Computed values

tetragonal CsCdBr2F (P4/mmm, tetragonal) by r2SCAN+rVV10 -> electron density-of-states effective mass 0.29 mₑ, effective conduction band density of states (300 K) 3.9e+18 cm⁻³, E_CB2 − E_CB1 3.38 eV, mh* 0.68 mₑ, valence band DOS mass 1.5 mₑ, effective density of states at the valence band edge at 300 K 4.5e+19 cm⁻³
hexagonal U3Cu2Sb3 (P6_3/mmc, hexagonal) by DFT-r2SCAN -> net μ_spin (SOC) 8.48 μB per formula unit
tetragonal CrRh4CuGa2 (P4/mmm, tetragonal) by DFT-r2SCAN -> density of states at the Fermi energy 0.38 per eV per atom
trigonal LiSrTmCl6 (P-31c, trigonal) by r2SCAN+rVV10 -> average Bader charge of Li 0.92 e, average Bader charge of Sr 1.66 e, average Bader charge of Tm 2.14 e, average Bader charge of Cl -0.79 e
monoclinic BaLaCoO4 (Cm, monoclinic) by r2SCAN+U -> R(450 nm) 12 %, R(550 nm) 13 %, R(633 nm) 12 %, R(650 nm) 11 %
tetragonal TaPdAl (I4mm, tetragonal) by DFT-r2SCAN -> ΔHf -0.56 eV per atom
triclinic C22H28Cd3N2O14P2 (P-1, triclinic) by r2SCAN+rVV10 -> elastic tensor component C45 3.5 GPa, elastic tensor component C46 -5.9 GPa, elastic tensor component C56 -9.4 GPa
monoclinic AgNiP4O12 (C2/c, monoclinic) by r2SCAN+U shifted to the HSE06 gap -> n(589 nm) at 15° from the a axis 1.67, real part of the refractive index for E ∥ b at 589 nm 1.84, 589 nm refractive index for polarization 12° off the c-axis 1.87
monoclinic RuO(SO4) (C2/c, monoclinic) by DFT-r2SCAN -> largest sphere-integrated spin magnetisation 0.60 Bohr magnetons
tetragonal LaNiRhSnAs (P4/nmm, tetragonal) by DFT-r2SCAN -> ρ 8.48 g/cc
trigonal BaCaAu2P2 (P-3m1, trigonal) by DFT-HSE06 -> calculated band-gap energy (incl. SOC) 0.00 eV
triclinic C18H10F2N2O4 (P-1, triclinic) by r2SCAN+rVV10 -> number of electrons in occupied 2p states per N atom 3.5, barycentre of the filled part of the N 2p band referenced to the valence band edge Ev -4.86 eV, number of electrons in occupied 2p states per F atom 5.2, barycentre of the filled part of the F 2p band referenced to the valence band edge Ev -6.33 eV
HfTaN (P4/nmm) by DFT-r2SCAN -> imaginary dielectric function ε2 (interband only) at 3 eV 7.0, imaginary dielectric function ε2 (interband only) at 5 eV 8.2
orthorhombic CaAu (Cmcm, orthorhombic) by DFT-r2SCAN -> incompressibility 53 GPa
tetragonal Ti2VGe (P4/mmm, tetragonal) by DFT-r2SCAN -> dNN(Ti–V) 2.73 Å, dNN(Ti–Ge) 2.74 Å
BrF3 (Cmc21) by r2SCAN + SOC -> r²SCAN bandgap including SOC 2.72 eV
monoclinic Lu(NO3)(OH)2 (P2_1, monoclinic) by r2SCAN+rVV10 -> number of electrons in occupied 1s states per H atom 0.3, barycentre of the filled part of the H 1s band referenced to the valence band edge Ev -5.21 eV, number of electrons in occupied 2p states per O atom 4.7, barycentre of the filled part of the O 2p band referenced to the valence band edge Ev -2.73 eV
rhombohedral Zr2V3Ni (R-3m, rhombohedral) by DFT-r2SCAN -> number of electrons in occupied 4d states per Zr atom 3.2, occupied Zr 4d band centre relative to EF -1.63 eV, number of electrons in occupied 3d states per V atom 4.0, occupied V 3d band centre relative to EF -1.34 eV, number of electrons in occupied 3d states per Ni atom 8.7, occupied Ni 3d band centre relative to EF -2.46 eV
monoclinic Yb2GeSe4 (P2_1/m, monoclinic) by r2SCAN+rVV10 -> plasma frequency 0.84 eV, Fermi-surface rms average of vF 1.07 ×10⁵ m/s, product of resistivity and mean free path 136 ×10⁻¹⁶ Ω m², smallest intraband plasma frequency 0.42 eV, Drude plasma energy (maximum over directions) 1.24 eV, resistivity–mean free path product along the best axis 73.0 ×10⁻¹⁶ Ω m²
rhombohedral CsAmS2 (R-3m, rhombohedral) by r2SCAN+rVV10 -> cesium electric field gradient (Vzz) -15.9 ×10²¹ V/m², η of the EFG at Cs 0.00, magnitude of e²qQ/h at the Cs site 1.32 MHz, highest ν_NQR(Cs) 0.283 MHz, sulfur electric field gradient (Vzz) 1.01 ×10²¹ V/m², η of the EFG at S 0.00
cubic La6Mg2CO (Fm-3m, cubic) by DFT-r2SCAN -> oxygen electric field gradient (Vzz) 0.00 ×10²¹ V/m²
rhombohedral SrRhCuZn (R3m, rhombohedral) by DFT-r2SCAN (remark: metallic, and in good metals electrons carry most of the heat) -> Pugh's ratio B/G 2.31, compressional wave velocity 3.98 km s⁻¹, transverse speed of sound 2.08 km s⁻¹, vm 2.33 km s⁻¹, T_Debye 251 K, minimum lattice thermal conductivity κ_min 0.60 W/m-K
orthorhombic Ti4Ru3Rh (Pmmm, orthorhombic) by DFT-r2SCAN -> density of states at the Fermi energy 0.37 per eV per atom
Sr4GaP (Cmmm) by DFT-r2SCAN -> ΔHf -0.63 eV per atom
MgZrPt2 (Fm-3m) by DFT-r2SCAN -> plasma frequency 6.63 eV, Fermi-surface rms average of vF 7.71 ×10⁵ m/s, product of resistivity and mean free path 8.76 ×10⁻¹⁶ Ω m²
tetragonal MgZrTi2C (P4/mmm, tetragonal) by DFT-r2SCAN -> volume 16.7 Å^3/atom
tetragonal GdYbRh2B2N2 (P4mm, tetragonal), gadolinium-155 Mössbauer spectra by DFT-r2SCAN -> isomer shift δ at the Gd site referred to a source embedded in SmPd3 0.54 mm/s, quadrupolar coupling constant at the Gd nucleus -8.46 mm/s, gadolinium electric field gradient (Vzz) -19.2 ×10²¹ V/m², η of the EFG at Gd 0.00
monoclinic Tl4ScBr7 (C2/m, monoclinic) by r2SCAN+rVV10 -> effective mass of electrons 3.10 mₑ
Ba2NiO4 (I4/mmm) by r2SCAN+U -> net magnetic moment μ 0.00 μB per atom
Zr2Co2Ga (Immm) by DFT-r2SCAN -> elastic tensor component C44 37.9 GPa, elastic tensor component C55 60.0 GPa, elastic tensor component C66 70.8 GPa
triclinic Cu2ZnSnSeS3 (P1, triclinic) by DFT-r2SCAN -> elastic tensor component C24 0.1 GPa, elastic tensor component C25 0.2 GPa, elastic tensor component C26 0.0 GPa, elastic tensor component C34 0.0 GPa, elastic tensor component C35 -0.9 GPa, elastic tensor component C36 0.3 GPa
tetragonal InHfRuO6 (P4_2nm, tetragonal) by DFT-HSE06 -> calculated energy gap 2.11 eV